Computed values

According to RPBE-D3(0) on r²SCAN+rVV10 geometries, a lone H2 molecule on substrate-free graphene with a C6 ring vacancy whose 6 perimeter carbon sites are occupied by nitrogen (remark: r2SCAN+rVV10 missed its lab check on the few such cases measured; one such state, which may not be the lowest) has an energy relative to the free gas (dissociated and chemisorbed) of -1.56 eV.
At the rev-vdW-DF2 on r²SCAN+rVV10 geometries level, one Xe atom on free-standing monolayer h-BN with a ten-atom hole (two fused rings) whose 8 rim atoms each carry one H (the relaxed defect's two sides differ, and one is called the upper) (remark: r2SCAN+rVV10 missed its lab check on the few such cases measured; partly strain, at r2SCAN+rVV10's lattice constant) shows an energy relative to the free gas (at the transition state for passing through) of 0.47 eV and a barrier to pass through the sheet from its physisorption well on the upper side of 0.62 eV.